Simulation summary

1. wurtzite-structure GaN containing 25 at.% magnesium and 25 at.% tin relative to total cations, cell relaxed to zero stress, single Ga$_{24}$Mg$_{12}$Sn$_{12}$N$_{48}$ SQS, lowest-energy polarization inversion path found with no imposed uniformity, 48 f.u.: HSE06 on r²SCAN+rVV10 geometries theoretical band gap (at the transition state) 1.54 eV
2. sphalerite-type Al$_{0.67}$Sc$_{0.33}$N with Zn and Ti occupying 8.33% and 8.33% of the cation sublattice, respectively, fully relaxed, single Al$_{24}$Sc$_{16}$Ti$_{4}$Zn$_{4}$N$_{48}$ SQS: DFT (LDA) (remark: the same calculation in HSE06 missed its lab check) theoretical band gap (counting any defect levels) 1.77 eV
3. Hf$_{0.5}$Zr$_{0.5}$O$_{2}$, polar orthorhombic Pca21 structure, O sublattice 1.56% vacant with no charge compensation, (001) film, in-plane biaxial strain 0%, a single quasi-random Hf$_{16}$Zr$_{16}$O$_{63}$ configuration, best (lowest) unconstrained path found for reversing P in 32 f.u.: HSE06 on r²SCAN+rVV10 geometries theoretical band gap (at the transition state) 2.49 eV
4. anatase TiO$_{2}$ co-doped with 1 Be and 1 W on Ti sites per 16 formula units, space group P1, fully optimized lattice, most stable atomic arrangement found: DD-PBE0 on r²SCAN+rVV10 geometries (remark: not checked against measurements) theoretical band gap 3.50 eV
5. AlN in the NaCl (B1) structure containing 8.33% indium and 8.33% gadolinium on the metal sites, fully relaxed, single Al$_{40}$In$_{4}$Gd$_{4}$N$_{48}$ SQS: HSE06 on r²SCAN+rVV10 geometries (remark: this method missed its lab check; 4f levels left out) theoretical band gap (counting any defect levels) 3.86 eV
6. Y-doped polar orthorhombic HfO$_{2}$ (Pca2₁) with Y on 6.25% of cation sites and charge-compensating vacancies on 1.56% of O sites, (111)-oriented film at 0% epitaxial strain, biaxial, one Hf$_{30}$Y$_{2}$O$_{63}$ special quasirandom structure, uniform switching in which polar layers become spacers and vice versa: HSE06 on r²SCAN+rVV10 geometries theoretical band gap (at the transition state) 5.40 eV
7. layered hexagonal phase of AlN containing lithium at 12.5% and hafnium at 25% of the cation sites, constrained to stay flat, fully relaxed, single Al$_{30}$Hf$_{12}$Li$_{6}$N$_{48}$ SQS: HSE06 on r²SCAN+rVV10 geometries (remark: this method missed its lab check) theoretical band gap (counting any defect levels) 2.65 eV
8. sphalerite-type Al$_{0.67}$Sc$_{0.33}$N with Ca and Ti occupying 4.17% and 4.17% of the cation sublattice, respectively, fully relaxed, single Al$_{28}$Sc$_{16}$Ti$_{2}$Ca$_{2}$N$_{48}$ SQS: r²SCAN+rVV10 (remark: the same calculation in HSE06 missed its lab check) theoretical band gap (counting any defect levels) 2.69 eV
9. wurtzite-type ZnO with beryllium substituted on 25% of the cation sites, biaxially strained (-3%) (0001) film, single Zn$_{36}$Be$_{12}$O$_{48}$ SQS, coherent polarization reversal through the layered hexagonal phase: HSE06 on r²SCAN+rVV10 geometries (remark: the band's highest image may be no saddle) theoretical band gap (at the transition state) 3.25 eV
10. wurtzite-type ZnS with cadmium substituted on 41.7% of the cation sites, fully relaxed, single Zn$_{28}$Cd$_{20}$S$_{48}$ SQS: DFT-HSE06 (remark: this method missed its lab check) theoretical band gap (counting any defect levels) 2.72 eV
11. wurtzite GaN with Li on 16.7% of the cation sites and Nb on 16.7% of the cation sites, stress-free, one quasi-random Ga32Li8Nb8N48 cell, uniform polarization reversal through the layered hexagonal structure: r²SCAN+rVV10 (remark: a structure has almost no gap, so the k-mesh may be too coarse) theoretical band gap (at the transition state) 0.00 eV
12. orthorhombic Pca21 ZrO$_{2}$ in which Al takes 12.5% of the metal sites by filling one adjacent metal plane after another normal to the a axis and 3.12% of the O atoms are removed to balance the charge, Zr$_{28}$Al$_{4}$O$_{62}$ periodic cell, no epitaxial constraint, relaxed lattice: DFT-PBEsol (remark: not checked against measurements; the polar phase is strongly distorted) theoretical band gap (counting any defect levels) 3.68 eV